Simulation summary

Within HSE06, a Ga dangling bond (backed by two As and one O) near the interface of Al2O3 on cation-terminated In0.5Ga0.5As(001) (0.4 Å into the In0.5Ga0.5As from interface 1, the upper cation-terminated (001) face of In0.5Ga0.5As against Al2O3) (remark: one site in one model; one charge is only metastable; this method failed its lab check on Si and SiC) is found to have an ET,vert(0→-1) − EV(In0.5Ga0.5As) of 1.34 eV, a Franck-Condon shift in the final state of the 0 → -1 charge transition of 0.39 eV, an ET,vert(-1→0) − EV(In0.5Ga0.5As) of 0.38 eV, a Franck-Condon shift in the final state of the -1 → 0 charge transition of 0.57 eV and a 1D configuration coordinate offset ΔQ, charge states 0/-1 of 4.5 amu^½ Å.